{"compound": "TaN", "space_group": "Fm-3m", "system": "randomly placed O atoms on N sites, 2.9 per 100 lattice sites, or 6% of the N sites", "method": "GGA-PBEsol", "remark": "the perfect host distorts too", "electronic density of states at the Fermi energy, N(EF) [states/(eV atom)]": 0.34}
{"compound": "Ir-Al compound IrAl", "space_group": "Pm-3m, no. 221", "system": "free-standing 0.43 nm thick (111) film, atomic layers: 5, termination: Al on both faces", "method": "RPBE on rescaled r2SCAN geometries", "electronic density of states at the Fermi energy, N(EF) [states/(eV atom)]": 0.808}
{"compound": "gold", "space_group": "Fm-3m, no. 225", "system": "free-standing 0.24 nm thick (111) film, number of atomic layers N = 1", "method": "RPBE on rescaled r2SCAN geometries", "electronic density of states at the Fermi energy, N(EF) [states/(eV atom)]": 0.260}
{"compound": "titanium monocarbide", "space_group": "Fm-3m, no. 225", "system": "randomly placed Si atoms on Ti sites, 24% of Ti sites, equivalent to 12.0 per 100 total lattice sites", "method": "r2SCAN on PBEsol geometries", "electronic density of states at the Fermi energy, N(EF) [states/(eV atom)]": 0.14}
{"compound": "platinum", "space_group": "Fm-3m, no. 225", "system": "free-standing 0.23 nm thick (111) film, number of atomic layers N = 1", "method": "GGA-PBEsol", "electronic density of states at the Fermi energy, N(EF) [states/(eV atom)]": 2.03}
{"compound": "nickel monoaluminide", "space_group": "Pm-3m, no. 221", "system": "free-standing 1.29 nm thick (100) film, 9 atomic layers thick, Al-terminated top and bottom, top side covered with 6.1 ordered F adatoms per nm²", "method": "PBEsol on rescaled r2SCAN geometries", "N(EF) per atom of the conductor [states/(eV atom)]": 0.493}
{"compound": "copper", "space_group": "Fm-3m, no. 225", "system": "randomly placed interstitial N atoms, concentration of 2.9 per 100 host sites", "method": "LDA on PBEsol geometries", "electronic density of states at the Fermi energy, N(EF) [states/(eV atom)]": 0.30}
{"compound": "titanium mononitride", "space_group": "Fm-3m, no. 225", "system": "free-standing 0.94 nm diameter [111] nanowire, Ti27N27 per period, 54 atoms in total", "method": "RPBE on rescaled r2SCAN geometries", "remark": "functionals differ widely on its moments", "electronic density of states at the Fermi energy, N(EF) [states/(eV atom)]": 0.521}
{"compound": "cobalt monosilicide", "space_group": "P213, no. 198", "system": "randomly placed interstitial H atoms, concentration of 12.0 per 100 host sites", "method": "LDA on PBEsol geometries", "electronic density of states at the Fermi energy, N(EF) [states/(eV atom)]": 0.42}
{"compound": "MoSi2", "space_group": "I4/mmm", "system": "antisite disorder, long-range order parameter 0.76, where 1 is ordered and 0 random", "method": "r2SCAN on PBEsol geometries", "remark": "run without spin, though such a defect may be magnetic", "electronic density of states at the Fermi energy, N(EF) [states/(eV atom)]": 0.26, "per-atom energy increase over the pristine crystal [eV atom⁻¹]": 0.310}
{"compound": "aluminium", "space_group": "Fm-3m, no. 225", "system": "free-standing 0.75 nm diameter [111] nanowire, 19 atoms per unit cell", "method": "PBEsol on rescaled r2SCAN geometries", "electronic density of states at the Fermi energy, N(EF) [states/(eV atom)]": 0.395}
{"compound": "CuAl", "space_group": "C2/m", "system": "randomly placed Cu vacancies, 12.0 per 100 lattice sites, or 24% of the Cu sites", "method": "r2SCAN on PBEsol geometries", "electronic density of states at the Fermi energy, N(EF) [states/(eV atom)]": 0.26}
{"compound": "ruthenium monosilicide", "space_group": "Pm-3m, no. 221", "system": "antisite disorder, long-range order parameter S = 0.75, with 1 fully ordered and 0 fully disordered", "method": "r2SCAN on PBEsol geometries", "remark": "the lattice partly rebuilt itself on relaxing; a cell changed shape, which a film might not allow; not fully relaxed", "electronic density of states at the Fermi energy, N(EF) [states/(eV atom)]": 0.30, "per-atom energy increase over the pristine crystal [eV atom⁻¹]": 0.231}
{"compound": "platinum monosilicide", "space_group": "Pnma, no. 62", "system": "free-standing 0.9 nm thick (010) film, 5 monolayers", "method": "r²SCAN", "electronic density of states at the Fermi energy, N(EF) [states/(eV atom)]": 0.274}
{"compound": "vanadium disilicide", "space_group": "P6222, no. 180", "system": "free-standing 0.35 nm thick (10-10) film, 5 atomic planes, both surfaces truncated at the Si plane 0.64 Å above the next Si plane", "method": "RPBE on rescaled r2SCAN geometries", "remark": "functionals differ widely on its moments", "electronic density of states at the Fermi energy, N(EF) [states/(eV atom)]": 0.777}
{"compound": "cobalt disilicide", "space_group": "Fm-3m, no. 225", "system": "free-standing 1.24 nm thick (100) film, 9 atomic layers thick, Si-terminated top and bottom, top side covered with 7.1 ordered Cl adatoms per nm²", "method": "PBEsol on rescaled r2SCAN geometries", "N(EF) per atom of the conductor [states/(eV atom)]": 0.399}
{"compound": "metallic rhodium", "space_group": "Fm-3m, no. 225", "system": "free-standing 0.76 nm thick (100) film, 4 monolayers", "method": "PBEsol + non-self-consistent spin-orbit coupling on rescaled r2SCAN geometries", "remark": "functionals differ widely on its moments", "electronic density of states at the Fermi energy, N(EF) [states/(eV atom)]": 2.18}
{"compound": "molybdenum", "space_group": "Im-3m, no. 229", "system": "randomly placed interstitial C atoms, concentration of 12.0 per 100 host sites", "method": "GGA-PBEsol", "electronic density of states at the Fermi energy, N(EF) [states/(eV atom)]": 0.69}
{"compound": "ruthenium monoaluminide", "space_group": "Pm-3m, no. 221", "system": "free-standing 1.05 nm thick (110) film, 5 monolayers", "method": "PBEsol + non-self-consistent spin-orbit coupling on rescaled r2SCAN geometries", "remark": "functionals differ widely on its moments", "electronic density of states at the Fermi energy, N(EF) [states/(eV atom)]": 0.977}
{"compound": "zirconium mononitride", "space_group": "Fm-3m, no. 225", "system": "randomly placed C atoms on N sites, 24% of N sites, equivalent to 12.0 per 100 total lattice sites", "method": "GGA-PBEsol", "electronic density of states at the Fermi energy, N(EF) [states/(eV atom)]": 0.30}
{"compound": "amorphous Ru80Si20", "system": "melt-quenched", "method": "GGA-PBEsol", "remark": "a learned potential made the glass", "Fermi-level density of states [states/(eV atom)]": 0.89}
{"compound": "structurally amorphous LuSi", "system": "melt-quench model", "method": "GGA-PBEsol", "remark": "a learned potential made the glass", "Fermi-level density of states [states/(eV atom)]": 0.54, "energy above the Cmcm crystal [eV/atom]": 0.272}
{"compound": "niobium monoarsenide", "space_group": "I41md, no. 109", "system": "free-standing 1.02 nm diameter [100] nanowire, Nb8As8 per period, 16 atoms in total", "method": "r²SCAN", "remark": "partly reconstructed from the ideal cut; magnetic here, unlike the bulk, perhaps spuriously", "electronic density of states at the Fermi energy, N(EF) [states/(eV atom)]": 0.388}
{"compound": "tantalum disilicide", "space_group": "P6222, no. 180", "system": "randomly placed Ta atoms on Si sites, 9% of Si sites, equivalent to 5.8 per 100 total lattice sites", "method": "GGA-PBEsol", "electronic density of states at the Fermi energy, N(EF) [states/(eV atom)]": 0.37}
{"compound": "structurally amorphous PdSi", "system": "melt-quench model", "method": "GGA-PBEsol", "remark": "a learned potential made the glass", "Fermi-level density of states [states/(eV atom)]": 0.33, "energy above the Pnma crystal [eV/atom]": 0.190}
{"compound": "iridium", "space_group": "Fm-3m, no. 225", "system": "free-standing 0.68 nm thick (110) film, 5 layers of atoms, upper face decorated with ordered fluorine adatoms at an areal density of 9.5 nm⁻²", "method": "RPBE on rescaled r2SCAN geometries", "remark": "functionals differ widely on its moments", "N(EF) per atom of the conductor [states/(eV atom)]": 1.62}
{"compound": "niobium metal", "space_group": "Im-3m, no. 229", "system": "free-standing 0.7 nm thick (110) film, 3 monolayers", "method": "RPBE on rescaled r2SCAN geometries", "electronic density of states at the Fermi energy, N(EF) [states/(eV atom)]": 1.32}
{"compound": "amorphous Al3Ni", "system": "melt-quenched", "method": "LDA on PBEsol geometries", "remark": "not fully relaxed; a learned potential made the glass", "Fermi-level density of states [states/(eV atom)]": 0.35, "energy above the Pnma crystal [eV/atom]": 0.140}
{"compound": "tantalum metal", "space_group": "Im-3m, no. 229", "system": "free-standing 0.67 nm thick (111) film, 7 monolayers", "method": "RPBE on rescaled r2SCAN geometries", "remark": "functionals differ widely on its moments", "electronic density of states at the Fermi energy, N(EF) [states/(eV atom)]": 1.24}
{"compound": "NiSi2", "space_group": "Fm-3m", "system": "free-standing 1.24 nm thick (111) film, 12 atomic layers, both faces Si-terminated and cut 0.78 Å above the next Ni layer, with 8 F atoms/nm² adsorbed in an ordered layer on the top face", "method": "RPBE on rescaled r2SCAN geometries", "N(EF) per atom of the conductor [states/(eV atom)]": 0.271}
{"compound": "dinickel silicide", "space_group": "Pnma, no. 62", "system": "randomly placed Si vacancies, 19% of Si sites, equivalent to 6.2 per 100 total lattice sites", "method": "r2SCAN on PBEsol geometries", "electronic density of states at the Fermi energy, N(EF) [states/(eV atom)]": 0.49}
{"compound": "Mo-Al compound Mo3Al", "space_group": "Pm-3n, no. 223", "system": "antisite disorder, long-range order parameter S = 0.89, with 1 fully ordered and 0 fully disordered", "method": "GGA-PBEsol", "electronic density of states at the Fermi energy, N(EF) [states/(eV atom)]": 0.48, "per-atom energy increase over the pristine crystal [eV atom⁻¹]": 0.052}